DFT results

r²SCAN+rVV10 gives Y,V-codoped polar orthorhombic HfO2 (Pca2₁) with 3.12% Y and 3.12% V on the cation sites (stress-free, one Hf30YVO64 SQS, monodomain, 1 = long axis, 3 = polarization direction with fluorite as the nonpolar reference) (remark: not checked against measurements) a stiffness coefficient C44 of 91 GPa, a stiffness coefficient C55 of 85 GPa and a stiffness coefficient C66 of 127 GPa. r²SCAN ΔSCF on r²SCAN+rVV10 geometries gives a surface Zr atom (bonded to 6 O, and to Cl of the adsorbate; 0.8 Å below the adsorbate-free surface's top heavy atom; one of 3 alike) beside the adsorbed product of the step SiCl3* → SiCl2* + Cl* (earlier: Si2Cl6 dissociates at its bond to SiCl3; SiCl3 = trichlorosilyl) on pristine (-111) facet of m-ZrO2 (adsorbed at an areal density of 0.75/nm²) (remark: its lab check passed, but had no case like this; its calibration, in a metal, may not carry over; the product may have lower forms; less sure for a transition metal in a compound) a BE(Zr 3d5/2) relative to E_vac of the surface prior to adsorption (single-line experimental calibration) of 186.61 eV. r²SCAN molecular dynamics predicts that the recoil ejection of Al from the surface of fluorinated α-Al2O3(0001) with 15.3 bridging F per nm² (16.96 eV primary knock-on atom Al, 2.89 Å deeper than the outermost atom, 6 Al–O bonds to the slab, directed along the normal toward vacuum, 1.37 nm² cell, 0 K, one simulation) has a potential energy change ΔV at 50.58 fs along the trajectory of 11.73 eV, a potential energy change ΔV at 80.56 fs along the trajectory of 12.22 eV, a potential energy change ΔV at 107.56 fs along the trajectory of 13.21 eV, a potential energy change ΔV at 128.56 fs along the trajectory of 12.19 eV and a potential energy change ΔV at 143.55 fs along the trajectory of 13.34 eV. r²SCAN+rVV10 gives a 6-atom Ta cluster on bare β-Si3N4(0001) (lowest-energy isomer identified, without surface reaction) (remark: this method missed its lab check; rests on an intact structure that is metastable against reacting with the surface; the surface is metastable, as it has a lower form; the flat form isn't level) a formation energy per atom with respect to bulk metal of 0.97 eV, an energy released per atom on forming the adsorbed cluster from free gas-phase atoms (positive if exothermic) of 7.34 eV, an energy to split into supported clusters of 4 and 2 atoms of -1.92 eV and an energy to split into supported clusters of 3 and 3 atoms of -2.04 eV. harmonic transition-state theory on rev-vdW-DF2 predicts that the reaction Ir(cod)(Cp)* → Ir(cyclo[CCHCHCHCH])(cod)* + H* on Ir(111) precovered with 1.2 (Cp) per nm² (1.61 nm² cell, cod: 1,5-cyclooctadiene) (remark: this method missed its lab check on clean surfaces' barriers; any barrier to entering the layer is left out; may be too fast, as any rise to the separated fragments isn't counted) has a log10 of the reactive sticking probability at 300 °C, assuming no blocking by the layer of 0.0. r²SCAN on r²SCAN+rVV10 geometries gives a C atom (in C8H24N4Ta; bonded to 3 H and N; one of 8 alike) of the adsorbed product of the step O-H* + Ta(NMe2)5 → O-Ta(NMe2)4* + HNMe2 on amorphous HfO2 surface with OH at an areal density of 6.7 nm⁻² (adsorbed at an areal density of 0.84/nm²) (remark: one small patch, and a learned potential made the glass; the product may have lower forms) a Bader charge on C in the ground state of 0.43 e, a Q_Bader of C (final state, incl. core-hole charge) of -0.76 e, a change in adsorbate Bader electron population from the ground state to the core-hole state (overestimates electron transfer) of 0.16 and a CLS_max − CLS_min for C 1s over like atoms (initial state) of 0.46 eV. r²SCAN on HSE06 geometries gives F on O's site next to W on Hf's site in HfZrO4 (space group Pc) (polar orthorhombic phase, Hf and Zr in alternate (001) planes, charge -1, spin 1, on the O site with 2 Hf and 1 Zr at a mean 2.11 Å, about C1 symmetry, nucleus: Zr with 7 O at 2.04 to 2.28 Å, 3.39 Å from the atom with the most spin) (remark: not checked against measurements) a ⁹¹Zr nuclear quadrupole coupling constant (NQCC) of 17.3 MHz. rev-vdW-DF2 predicts that the reaction SiF3N(CH3)2* → SiF2N(CH3)2* + F* on Si/Ti-terminated Ti5Si3(0001) (remark: not checked against measurements; the program warned about an electronic state) has a reaction energy with each species adsorbed separately of -1.46 eV. PBEsol (partly with r²SCAN force constants) + T-matrix predicts that As_i in beta-carborundum (q = +5) (remark: not checked against measurements; the defect's scattering is probably a little low; a charged defect's resonance can depend on the cell's size) has a lowest phonon scattering resonance frequency (sharp or broad) from phase-shift analysis of 4.8 THz. r²SCAN on HSE06 geometries predicts that Pt on Ti's site in rutile TiO2 (space group P42/mnm) (charge -1, spin 1/2, about D2h symmetry) has an integrated spin density summed over all O sites of 0.11 electrons, an integrated spin density summed over all Pt sites of 0.38 electrons and an integrated spin density summed over all Ti sites of 0.52 electrons. r²SCAN+rVV10//rev-vdW-DF2 gives scission of surface-bound CCHCHCC into surface-bound CCHCHC and a carbon adatom on Rh(100) (remark: the same calculation in rev-vdW-DF2 missed its lab check) a barrier height from the adsorbed reactant to the transition state of 0.79 eV. r²SCAN ΔSCF on r²SCAN+rVV10 geometries predicts that a surface Ta atom (bonded to 10 Ta, and to 2 C of the adsorbate; level with the adsorbate-free surface's top heavy atom; one of 2 alike) beside intact adsorbed hexafluoroacetylacetone (enol) on adsorbate-free Ta(110) (adsorbed at an areal density of 0.81/nm²) (remark: its lab check passed, but had no case like this) has a Ta 4f7/2 core-level binding energy relative to EF (calibrated against one experimental peak) of 21.98 eV, a Ta 4f7/2 CLS relative to the substrate component of 0.41 eV, a Ta 4f7/2 core-level shift excluding final-state screening, relative to the same line of the substrate of 0.43 eV and a ΔBE_final(Ta 4f7/2) vs. substrate peak of -0.02 eV.